Computed values

r²SCAN+rVV10 run on C₁₈H₃₂CdN₆O₈ [No. 5] finished: electron effective mass in a direction tilted 2 degrees from the c axis = 3.3 m_0, conduction-band effective mass along b = 19 m_0, me* (2° from a*) = 29 m_0
r²SCAN+U run on La2ScTiO6 [P21/c] finished: on-site magnetic moment m_Ti = 0.66 μB
r²SCAN+rVV10 run on Sb₂SeS₂ [No. 166] finished: electron band mass = 0.24 m_0
r2SCAN meta-GGA run on Mg₃Pd₂Ga [No. 227] finished: ε′(633 nm) = -11, dielectric loss factor ε″ at 633 nm wavelength = 25
r2SCAN meta-GGA run on GeAsTe [No. 52] finished: r²SCAN energy gap without spin-orbit interaction = 1.21 eV
r2SCAN meta-GGA run on LaGa₃Ge [No. 63] finished: Ga 4p electron count per atom (filled states) = 2.0, centre of gravity of the occupied Ga 4p states with respect to the Fermi energy = -3.89 eV, Ge 4s electron count per atom (filled states) = 1.3, centre of gravity of the occupied Ge 4s states with respect to the Fermi energy = -8.98 eV, Ge 4p electron count per atom (filled states) = 2.7, centre of gravity of the occupied Ge 4p states with respect to the Fermi energy = -3.75 eV
r2SCAN meta-GGA run on ordered Mg₀.₅Zn₀.₅Au [No. 194] finished: Au 5d contribution to N(EF) in states per eV per Au atom = 0.056, Zn 3d contribution to N(EF) in states per eV per Zn atom = 0.006
r2SCAN meta-GGA run on La₂IrAgAu [No. 129] finished: La 5d electron count per atom (filled states) = 2.1, centre of gravity of the occupied La 5d states with respect to the Fermi energy = -2.54 eV, La 4f electron count per atom (filled states) = 0.2, centre of gravity of the occupied La 4f states with respect to the Fermi energy = -2.13 eV, Ir 5d electron count per atom (filled states) = 8.1, centre of gravity of the occupied Ir 5d states with respect to the Fermi energy = -2.39 eV
r2SCAN meta-GGA run on ZrNb₃Fe₈ [No. 160] finished: maximum ρλ over the transport axes = 17.8 ×10⁻¹⁶ Ω m², current spin polarisation P = -9 %
r²SCAN+rVV10 run on Cs₂CuI₂Cl₄ [No. 139] finished: Nv at 300 K = 1.7e+20 cm⁻³, energy separation to the next valence band of the same spin = 0.25 eV, absolute energy difference between the majority- and minority-spin VBMs = 0.25 eV
r2SCAN meta-GGA run on Ni3PtCu3 [P63/m] finished: density of states at the Fermi energy = 0.83 per eV per atom
r2SCAN meta-GGA run on MgCu₇ [No. 225] finished: ħω_p (intraband, unscreened) = 8.20 eV, energy of the lowest plasmon mode = 10.05 eV, −ε′/ε″ (633 nm) = 2.0, solar absorptance αs (opaque) = 19 %, daylight transmission at 10 nm thickness = 46 %, average interband ε₂ between 800 and 2500 nm = 9.2
r²SCAN+rVV10 run on Ca₂AuBi [No. 225] finished: electron band mass = 0.21 m_0
r2SCAN meta-GGA run on La3MgCo [Pm-3m] finished: density of states at the Fermi energy = 1.18 per eV per atom
r²SCAN+rVV10 shifted to the HSE06 gap run on C6H12N2O8 [P21/c] finished: refractive index at 589 nm in a direction 30° from the a axis = 1.52, index of refraction along b at a wavelength of 589 nm = 1.57, refractive index at 12° from [001] at a wavelength of 589 nm = 1.60
r²SCAN+rVV10 run on Cr₂SnTe₄ [No. 227], 119Sn Mössbauer effect finished: Sn IS vs. CaSnO₃ or SnO₂ = 3.02 mm/s, Sn quadrupole splitting = 0.00 mm/s